MoPd4 (R-3m) by EAM (force field) -> volume 15 Å³/atom
AsBi4Ga3In2 (R3m) by GGA-PBEsol -> formation energy 0.0 eV/atom
In3AlP3Sb (Pmm2) by r²SCAN -> formation energy -0.4 eV/atom
NiCu3 (Pmmm) by GGA-PBEsol -> bulk modulus 181 GPa
SnSiGe2 (P3m1), +4.5% uniaxial strain along [1-100], other dimensions held by GFN1-xTB (tight binding) -> energy relative to the unstrained cell 14.87 meV/atom, uniaxial stress, positive in tension 3.931 GPa
AcNaPb2SSe3 (Immm) by GGA-PBEsol -> longitudinal speed of sound in a polycrystal 3.481 km/s, transverse speed of sound in a polycrystal 1.911 km/s, elastic Debye temperature 208.9 K
BeO2 (beryllium peroxide) (Pa-3), +1% biaxial strain in the (001) plane by B1WC -> computed band gap 6.0 eV
Cu3Sn (P63/mmc), -1% biaxial strain in the (0001) plane by DFT-LDA (remark: doubtful) -> density of states within about 0.2 eV of the Fermi level 0.280 states/eV per atom, energy relative to the unstrained cell 1.800 meV/atom
C2PbSi8Sn (P1) by TM -> density of states within about 0.4 eV of the Fermi level 0.151 states/eV per atom
AsTeBr (P63mc) by PBEsol+D3(BJ) -> formation energy -0.4 eV/atom
ordered HgS0.5Te0.5 (I-42d) by GGA-PBEsol (remark: without LO-TO splitting) -> highest zone-center phonon frequency 252 cm-1
BaPt3 (R-3m) by r²SCAN -> resistivity times mean free path, ρλ (along c) 155.3 10⁻¹⁶ Ω m²